Calculated properties

| compound | theory | interface energy [J/m²] |
|---|---|---|
| HfB$_2$ in contact with Si(111) | r²SCAN | 1.86 |
| PtSi in contact with Si(110), with segregated B | r²SCAN | 0.93 |
| ScPt3 on Si(001) | r²SCAN | -0.03 |
| Y3Ge5 on Ga2AsSb(001) | r²SCAN | -0.06 |
| Zr$_3$Ir in contact with ZnO(10-10) | r²SCAN | -2.48 |
| Zr$_2$Si in contact with Si(110), with segregated Se | r²SCAN | 0.47 |
| TiSi in contact with GaSb(100) | r²SCAN | 1.16 |
| Sc$_3$RuC$_4$ in contact with Ge(111) | r²SCAN | 0.09 |
| NbAl$_3$ in contact with AlN(0001) | r²SCAN | 1.94 |
| Pd$_2$B in contact with BP(001) | r²SCAN | 0.90 |
| VNi$_2$Ga in contact with 3C-SiC(100) | r²SCAN | 1.80 |
| ScAl$_3$ in contact with diamond(100) | r²SCAN | 3.39 |
| Ru2Si on 4H-SiC(0001) | r²SCAN | 1.53 |
| YCu5 on Ge(001) | r²SCAN | 0.17 |
| NiSi$_2$ in contact with Si(110), with segregated Ge | r²SCAN | 0.89 |
| Pt$_2$Sn$_3$ in contact with AlGaN$_2$(000-1) | r²SCAN | 1.82 |